Simulation summary

Crystal & Space group & System & Theory & Remark & Result \\
\hline
lithium niobate-type TiFeO$_{3}$ & - & +2.25% (0001) biaxial strain, out-of-plane dimension fixed & PBEsol & - & mean NN distance 1.941 angstrom; shortest Fe–neighbor distance in the first coordination shell 2.063 angstrom; maximum distance from Fe to its first-shell neighbors 2.151 angstrom \\
ordered Sn$_{0.5}$Si$_{0.5}$O$_{2}$ & P$\bar{4}$2$_{1}$m, tetragonal & biaxial ε$_{∥}$ = +1.5%, (001) plane & MACE-MPA-0 (machine-learned potential) & - & elastic strain energy 4.477 meV per atom; ⟨σ$_{∥}$⟩ (tension positive) 4.498 GPa \\
Ru$_{2}$N & P4$_{2}$/mnm, tetragonal & - & rSCAN & doubtful: it includes the strain energy of another functional's geometry & formation energy 0.38 eV per atom \\
Nb2V2CN3 & Imm2 & +3% uniaxial strain along [001], other dimensions held & r²SCAN & - & density of states within about 0.2 eV of the Fermi energy 0.509 states/eV per atom; elastic strain energy 14.56 meV per atom; tension-positive uniaxial stress 15.36 GPa \\